Simulation summary

| Compound | Symmetry | Method | Result |
|---|---|---|---|
| Cs2Pb2O3 | R-3m | an optimally tuned hybrid (PBE-based) | tuned short-range exact-exchange mixing parameter 20.4 %; spread Ω of the Wannier function used in the optimal tuning 1.55 Å² |
| La2PI | P6_3/mmc | r²SCAN+rVV10 | crystal density 5.86 g/cm3; cohesive energy of the solid 5.07 eV per atom; total DOS at the Fermi energy 0.358 per eV per atom |
| MnOs2O6 | P321 | r²SCAN | E_form -1.3 eV per atom |
| Co2Pt8As | P4/mmm | r²SCAN | largest local moment 2.30 μB; saturation magnetization 0.00 T; absolute value of the spin polarization at EF 0.0 %; lowest energy among non-FM spin configurations, referenced to FM -14 meV per magnetic atom |